{"compound": "FeGeSi30", "space_group": "No. 1", "method": "r²SCAN+rVV10", "ρ [g/cm^3]": 2.53, "energy above the lowest-energy combination of other phases [meV per atom]": 110, "cohesive energy (E_coh) [eV atom⁻¹]": 4.72}
{"compound": "Ir3Be2Si", "space_group": "P-3m1", "method": "r2SCAN", "ρ [g/cm^3]": 15.01, "energy above the lowest-energy combination of other phases [meV per atom]": -26, "cohesive energy (E_coh) [eV atom⁻¹]": 6.36, "DOS at the Fermi level [per eV per atom]": 0.14}
{"compound": "CuAg5", "space_group": "No. 189", "method": "r2SCAN", "ρ [g/cm^3]": 10.17, "energy above the lowest-energy combination of other phases [meV per atom]": 70, "cohesive energy (E_coh) [eV atom⁻¹]": 2.97, "DOS at the Fermi level [per eV per atom]": 0.28}
{"compound": "Y3MoO6", "space_group": "No. 148", "method": "r²SCAN+U", "ρ [g/cm^3]": 5.35, "energy above the lowest-energy combination of other phases [meV per atom]": -6}
{"compound": "LiRh2Al", "space_group": "No. 225", "method": "r2SCAN", "ρ [g/cm^3]": 7.87, "cohesive energy (E_coh) [eV atom⁻¹]": 4.70, "DOS at the Fermi level [per eV per atom]": 0.493}
{"compound": "Cs6Cu3FeTa2Se4S8", "space_group": "No. 70", "method": "r2SCAN", "ρ [g/cm^3]": 4.34, "energy above the lowest-energy combination of other phases [meV per atom]": 31, "cohesive energy (E_coh) [eV atom⁻¹]": 4.06, "DOS at the Fermi level [per eV per atom]": 0.16}
{"compound": "Y2HfN3", "space_group": "No. 164", "method": "r2SCAN", "ρ [g/cm^3]": 8.22, "energy above the lowest-energy combination of other phases [meV per atom]": 10, "cohesive energy (E_coh) [eV atom⁻¹]": 6.80, "DOS at the Fermi level [per eV per atom]": 0.18}
{"compound": "CsSiCl2F3", "space_group": "No. 146", "method": "r²SCAN+rVV10", "ρ [g/cm^3]": 2.92, "energy above the lowest-energy combination of other phases [meV per atom]": 39, "cohesive energy (E_coh) [eV atom⁻¹]": 4.28}
{"compound": "La2Pt5B2", "space_group": "No. 123", "method": "r2SCAN", "ρ [g/cm^3]": 13.65, "energy above the lowest-energy combination of other phases [meV per atom]": 197, "cohesive energy (E_coh) [eV atom⁻¹]": 6.20, "DOS at the Fermi level [per eV per atom]": 0.31}
{"compound": "CsPt2Sb", "space_group": "No. 59", "method": "r²SCAN+rVV10", "ρ [g/cm^3]": 9.20, "energy above the lowest-energy combination of other phases [meV per atom]": 26, "cohesive energy (E_coh) [eV atom⁻¹]": 4.33, "DOS at the Fermi level [per eV per atom]": 0.31}
{"compound": "Ga12O17", "space_group": "P-1", "method": "r2SCAN", "ρ [g/cm^3]": 5.90, "energy above the lowest-energy combination of other phases [meV per atom]": 28, "cohesive energy (E_coh) [eV atom⁻¹]": 4.86}
{"compound": "LaCu3", "space_group": "No. 63", "method": "r²SCAN+rVV10", "ρ [g/cm^3]": 7.93, "energy above the lowest-energy combination of other phases [meV per atom]": 50, "cohesive energy (E_coh) [eV atom⁻¹]": 4.26, "DOS at the Fermi level [per eV per atom]": 0.69}